Within r2SCAN meta-GGA, molybdenum dissolved at low concentration in WTa (space group Fd-3m, No. 227) (remark: it replaces Ta) is found to have a dissolution energy at saturation of 0.12 eV and a misfit volume ΔV of -2.3 Å³ per solute atom.
beta-NaFeO2-type magnesium silicon nitride was studied in r2SCAN meta-GGA, where its E_f equals -1.37 eV/atom.
Within r2SCAN with HSE06 band edges, interstitial H in Li2O2 (space group P-62m) (remark: further charges may be stable) is found to have an unpaired electron number in the q = 0 state of 1 and an unpaired electron number in the q = -1 state of 0.00.
Within r2SCAN with HSE06 band edges, Cr on Zr's site in SrZrF6 (space group Cmme) is found to have an unpaired electron number in the q = +2 state of 0.00, an unpaired electron number in the q = +1 state of 1, an unpaired electron number in the q = 0 state of 2, an unpaired electron number in the q = -1 state of 3 and an unpaired electron number in the q = -2 state of 4.